Calculated properties

[TASK] O vacancy in the vicinity of the a-InGa₃Zn₂O₈/a-Al₂O₃ interface, distance to interface 1 = 5.2 Å, in a-Al₂O₃, Al coordination number 4 (remark: one site in one model; shallow levels aren't counted; a lower structure may be missing): stable charge state q for any EF in the a-InGa₃Zn₂O₈ gap = 2 e
[G₀W₀@r²SCAN + r²SCAN+rVV10 relaxation energies] 1T-HfS₂ (P3̄m1), Nb-for-Hf substitution (remark: less sure for a partly filled d or f shell; not converged with the cell's size; not checked against measurements): (+/0) CTL above the VBM = 1.20 eV